r²SCAN+rVV10 run on C19H13BF2N2O2 (Cc) finished: C 2p electron count per atom (filled states) = 2.7, centre of gravity of the occupied C 2p states with respect to the top of the valence band = -5.08 eV, H 1s electron count per atom (filled states) = 0.7, centre of gravity of the occupied H 1s states with respect to the top of the valence band = -6.02 eV, B 2p electron count per atom (filled states) = 1.0, centre of gravity of the occupied B 2p states with respect to the top of the valence band = -7.45 eV
r²SCAN+rVV10 run on BiSn3Te4 (R-3m) finished: Sn 5p electron count per atom (filled states) = 2.0, Te 5s electron count per atom (filled states) = 1.8, occupied Te 5s band centre relative to E_F = -11.99 eV, Te 5p electron count per atom (filled states) = 4.3, occupied Te 5p band centre relative to E_F = -3.56 eV
r2SCAN meta-GGA run on Ti5NbRh2 (I4/mmm) finished: Ti 3d electron count per atom (filled states) = 2.9, occupied Ti 3d band centre relative to E_F = -1.60 eV, Nb 4d electron count per atom (filled states) = 4.6, occupied Nb 4d band centre relative to E_F = -1.58 eV, Rh 4d electron count per atom (filled states) = 8.3, occupied Rh 4d band centre relative to E_F = -3.16 eV
r²SCAN+rVV10 run on Sr3GeS4 (Pmmm) finished: Ge 4s electron count per atom (filled states) = 1.9, centre of gravity of the occupied Ge 4s states with respect to the top of the valence band = -6.29 eV, Ge 4p electron count per atom (filled states) = 1.7, S 3p electron count per atom (filled states) = 5.2, centre of gravity of the occupied S 3p states with respect to the top of the valence band = -1.71 eV
r²SCAN+rVV10 run on C24H38N8O8 (P-1) finished: C 2p electron count per atom (filled states) = 2.7, centre of gravity of the occupied C 2p states with respect to the top of the valence band = -5.27 eV, H 1s electron count per atom (filled states) = 0.6, centre of gravity of the occupied H 1s states with respect to the top of the valence band = -6.43 eV, O 2p electron count per atom (filled states) = 4.9, centre of gravity of the occupied O 2p states with respect to the top of the valence band = -3.78 eV
r²SCAN+rVV10 run on C20H12Br5I (P-1) finished: C 2p electron count per atom (filled states) = 3.1, H 1s electron count per atom (filled states) = 0.7, centre of gravity of the occupied H 1s states with respect to the top of the valence band = -5.81 eV, I 5p electron count per atom (filled states) = 4.9, centre of gravity of the occupied I 5p states with respect to the top of the valence band = -1.37 eV, Br 4p electron count per atom (filled states) = 5.1
r2SCAN meta-GGA run on La2Rh4InGa3 (P-4m2) finished: La 5d electron count per atom (filled states) = 1.9, occupied La 5d band centre relative to E_F = -2.69 eV, La 4f electron count per atom (filled states) = 0.2, occupied La 4f band centre relative to E_F = -1.81 eV, Rh 4d electron count per atom (filled states) = 8.4, occupied Rh 4d band centre relative to E_F = -2.40 eV
r2SCAN meta-GGA run on ScZrCSe (P63mc) finished: Sc 3d electron count per atom (filled states) = 1.8, occupied Sc 3d band centre relative to E_F = -2.83 eV, Zr 4d electron count per atom (filled states) = 2.8, C 2p electron count per atom (filled states) = 3.4, occupied C 2p band centre relative to E_F = -2.81 eV, Se 4p electron count per atom (filled states) = 4.7
r2SCAN meta-GGA run on Ca3EuN2I2 (Pm) finished: I 5p electron count per atom (filled states) = 5.5, centre of gravity of the occupied I 5p states with respect to the top of the valence band = -5.10 eV
r²SCAN+rVV10 run on C6H7IO3 (P21) finished: I 5p electron count per atom (filled states) = 4.8, centre of gravity of the occupied I 5p states with respect to the top of the valence band = -1.37 eV
r2SCAN meta-GGA run on La2MgIr3Si4 (P-4m2) finished: Si 3p electron count per atom (filled states) = 2.9, occupied Si 3p band centre relative to E_F = -3.44 eV
r2SCAN meta-GGA run on PbZn(SO4)2 (R-3) finished: S 3p electron count per atom (filled states) = 1.2, centre of gravity of the occupied S 3p states with respect to the top of the valence band = -6.12 eV, O 2p electron count per atom (filled states) = 4.9, centre of gravity of the occupied O 2p states with respect to the top of the valence band = -2.88 eV